{"compound": "reaction CH₃Cl(g) + e⁻ → CH₂Cl⁺(g) + H(g) + 2e⁻", "method": "PBE0-D3(BJ)//ωB97X-D3(BJ)", "0 K thermochemical threshold energy [eV]": 12.90}
{"compound": "NiSi2", "space_group": "Fm-3m", "method": "r²SCAN", "remark": "not checked against measurements", "closed hole pocket share of the Fermi surface area [%]": 46, "closed electron pockets, proportion of FS area [%]": 53}
{"compound": "amorphous oxide with a metal composition of In:Ga:Zn = 2:3:1", "system": "O atom (neighbours Ga at 1.86 Å (which has 4 O), Ga at 1.88 Å (3 O), In at 2.27 Å (6 O); 3.26 Å from the defect) at an O vacancy (charge +1; the missing O was bonded to 2 Ga and 1 Zn; nearest metals Ga at 1.8 Å, Zn at 2.1 Å, Ga at 2.2 Å, Zn at 2.8 Å and Ga at 3.2 Å)", "method": "r²SCAN", "remark": "not checked against measurements; a learned potential made the glass; it may ionize in a larger cell; this form is never the stable one in HSE06", "¹⁷O a_iso [MHz]": -65.3, "principal value of A(¹⁷O) with the smallest magnitude [MHz]": -55.8, "intermediate-magnitude principal value of the ¹⁷O hyperfine tensor [MHz]": -56.0, "¹⁷O HFC tensor principal value of greatest magnitude [MHz]": -84.0}
{"compound": "otherwise hydrogen-terminated Si(110) surface", "system": "band of the antisymmetric Si-Cl stretch of Cl bonded to Si (one mode per cell) at the reacting site after the step SiH2Cl2(g) → SiHCl2* + H* (at two bonded surface atoms (bare Ge and bare Ge)), A_cell = 1.3 nm²", "method": "GGA-PBEsol", "remark": "the product may have lower forms", "harm. freq. [cm^-1]": 546}
{"compound": "solid C4H11ClSi (SMILES C[Si](C)(C)CCl)", "system": "molecular crystal, space group Pna21, 4 formula units per primitive cell", "method": "rev-vdW-DF2", "volumetric mass density [g/cc]": 1.142, "smallest lattice constant [Å]": 6.285, "intermediate lattice parameter [Å]": 8.301, "longest lattice parameter [Å]": 13.674, "lowest Γ-point optical phonon wavenumber [cm^-1]": 31}
{"compound": "monoclinic (P21/c) HfO2 with Si on 6.25% of the cation sites, with the dopants filling adjacent cation planes in turn, normal to the polar phase's c axis", "system": "stress-free, Hf30Si2O64 cell", "method": "r²SCAN+rVV10", "remark": "not checked against measurements", "pseudocubic short-axis length [Å]": 5.077, "intermediate edge length of the pseudocubic cell [Å]": 5.104, "longest pseudocubic lattice parameter [Å]": 5.322}
{"compound": "first transition state in the aqueous cleavage of the Si-N bond of SiF-NH at a corner of the cage Si4(NH)6, whose other corners bear H (a cluster model of silicon nitride) by OH⁻", "system": "3 further explicit waters, etchant at 1 mol/L, associative path; at this point: Si-O forms", "method": "B3LYP-D4/C-PCM", "length of the Si–N bond to the leaving group [Å]": 1.747, "imag. freq. (abs. value) [cm^-1]": 149, "Si···O distance for the bond being formed [Å]": 2.537, "angle of the bond being formed to the leaving-group bond [degrees]": 77}
{"compound": "zirconium monobromide (ZrBr)", "space_group": "R3̄m", "method": "r²SCAN+rVV10//rev-vdW-DF2", "remark": "not checked against measurements; its phonons are doubtful", "ΔfG at T = 200 °C, harmonic, referenced to Zr(s) + Br₂(g) at p(Br₂) = 1 bar [eV atom⁻¹]": -1.116, "ΔfG at T = 300 °C, harmonic, referenced to Zr(s) + Br₂(g) at p(Br₂) = 1 bar [eV atom⁻¹]": -1.071, "ΔfG at T = 400 °C, harmonic, referenced to Zr(s) + Br₂(g) at p(Br₂) = 1 bar [eV atom⁻¹]": -1.027}